With RPBE-D3//r2SCAN+rVV10, we obtain for Pt(acac)2 precursor on hydroxylated α-Al2O3(0001) (bridging OH density 15.3 per nm²) (not dissociated, surface concentration 0.73E14 cm-2) (remark: not checked against measurements) an E_ads (negative for stable adsorption) of -1.68 eV.
Calculations on GaEt3 adsorbed on bare α-quartz SiO2(0001), closed by siloxane bridges (not dissociated, surface concentration 0.70E14 cm-2) with r2SCAN+rVV10 (remark: not checked against measurements) yield an E_ads (negative for stable adsorption) of -0.64 eV.
Calculations on Si(OEt)4 adsorbed on Si(100)-(2×1), with one OH and one H on each dimer, and every OH on the same side of the row (not dissociated, surface concentration 0.85E14 cm-2) with r2SCAN+rVV10 (remark: not checked against measurements) yield an E_ads (negative for stable adsorption) of -0.97 eV.
With r2SCAN+rVV10, we obtain for hydroxylated monoclinic HfO2(-111) (2.3 terminal OH and 2.3 bridging OH per nm²) with adsorbed W(CO)6 (not dissociated, surface concentration 0.76E14 cm-2) (remark: not checked against measurements; a bond of the surface opens) an E_ads (negative for stable adsorption) of -1.26 eV.
With vdW-DF2, we obtain for BuSH adsorbed on Ru(0001), with a full layer of H in fcc hollows (coverage 0.99 per nm², intact) (remark: not checked against measurements) an E_ads (negative for stable adsorption) of -0.50 eV.
With RPA@PBEsol//r2SCAN+rVV10, we obtain for TiCl4 adsorbed on the Mo(110)(2×1)-O surface with O in threefold hollows at 1/2 ML (not dissociated, surface concentration 0.89E14 cm-2) (remark: not checked against measurements; partly dissociated, with a bond stretched by over 18%; at best metastable, as a reacted form is lower in r2SCAN+rVV10) an E_ads (negative for stable adsorption) of -1.95 eV.
With RPA@PBEsol//r2SCAN+rVV10, we obtain for pyridine adsorbed on β-Si3N4(0001) with 6.0 NH2 and 6.0 NH per nm² (not dissociated, surface concentration 0.67E14 cm-2) (remark: not checked against measurements) an E_ads (negative for stable adsorption) of -0.31 eV.